## N1 Ti1
r2SCAN meta-GGA results
N(E) within ~0.2 eV of EF: 0.411 states/eV per atom
⟨vF⟩: 7.253 10⁵ m/s

## NiAs-type MoN, +1% isotropic strain within the (0001) plane
GGA-PBEsol results
N(E) within ~0.2 eV of EF: 0.469 states/eV per atom
⟨vF⟩: 6.993 10⁵ m/s
ΔE vs. the undeformed cell: 4.035 meV per atom
half-trace of the in-plane stress tensor (compression negative): 6.722 GPa

## Nb3RuCN2 in I4mm, at 4 GPa
GGA-PBEsol results
N(E) within ~0.2 eV of EF: 0.558 states/eV per atom

## Cu2CdPbO4 in P4mm
LDA+U results
N(E) within ~0.2 eV of EF: 0.295 states/eV per atom

## Nb1 S2, sheet
GGA-PBE results
N(E) within ~0.2 eV of EF: 0.886 states/eV per atom
average two-dimensional elastic modulus E2D: 87.54 N/m

## C11b Cr2Al in I4/mmm, uniaxial [110] strain of -1%
LDA (VWN) results
N(E) within ~0.2 eV of EF: 0.884 states/eV per atom
⟨vF⟩: 2.624 10⁵ m/s

## orthorhombic Co1 Ir1 Ru1 Ta1 in Pmmm, -0.5% isotropic strain within the (100) plane
r2SCAN meta-GGA results
N(E) within ~0.2 eV of EF: 0.757 states/eV per atom
⟨vF⟩: 4.198 10⁵ m/s
ΔE vs. the undeformed cell: 0.870 meV per atom
half-trace of the in-plane stress tensor (compression negative): -2.050 GPa

## Al2PBi in R3m, -0.75% biaxial strain in the (11-20) plane
AM05 results
N(E) within ~0.2 eV of EF: 0.048 states/eV per atom

## tetragonal Au1 In3 in I4/mmm
GGA-PBEsol results
N(E) within ~0.2 eV of EF: 0.413 states/eV per atom
⟨vF⟩: 12.71 10⁵ m/s
structural energy difference relative to the C2/m form: 60.42 meV per atom

## cubic Au1 Ni2 Sn1 in Fm-3m, with the lattice vectors of PdNi2Sn
GGA-PBE results
N(E) within ~0.2 eV of EF: 0.514 states/eV per atom
⟨vF⟩: 6.819 10⁵ m/s
maximum spin magnetic moment on a single atom: 0.000 μB

## hexagonal B1 C1 Co1 in P-6m2
DFT-LDA results
N(E) within ~0.2 eV of EF: 0.998 states/eV per atom
⟨vF⟩: 2.018 10⁵ m/s
spin polarisation in the vicinity of the Fermi level: -82.67 %
maximum spin magnetic moment on a single atom: 1.372 μB

## trigonal Au2 Cu1 in P-3m1, +0.75% isotropic strain within the (0001) plane
GGA-PBEsol results
N(E) within ~0.2 eV of EF: 0.295 states/eV per atom
⟨vF⟩: 11.09 10⁵ m/s